Computed values

triclinic As₂SO₂ (#1), P1 atomic arrangement with 56% mixed pairs
functional: rev-vdW-DF2
energy relative to the C2 order: -20.62 meV/atom

triclinic Zn₂Ge₂PAs₃ (#1), ordered, space group P1
functional: PET-OMat-S (machine-learned potential)
energy relative to the C2 order: 31.35 meV/atom